First-principles data

r2SCAN+rVV10 shifted to the HSE06 gap run on BaCuLaSTe2 (Cmcm, no. 63) finished: calculated absorption onset relative to the band gap = 0.71 eV, absorption threshold for vertical transitions at α = 10 μm⁻¹ = 2.88 eV, optical absorption coefficient for vertical transitions at a wavelength of 589 nm = 1.3 per μm, ideal solar cell efficiency for a 0.5 μm thick absorber with direct absorption only = 13.9 %
r2SCAN+rVV10 run on PuSnTe4Tl2 (P2/m, no. 10) finished: plasma frequency = 1.57 eV, root mean square (RMS) electron velocity on the Fermi surface = 2.51 ×10⁵ m/s, bulk resistivity × electron mean free path = 55.9 ×10⁻¹⁶ Ω m², minimum plasma frequency = 0.47 eV, maximum plasma frequency = 2.16 eV, resistivity–mean free path product along the best axis = 28.2 ×10⁻¹⁶ Ω m²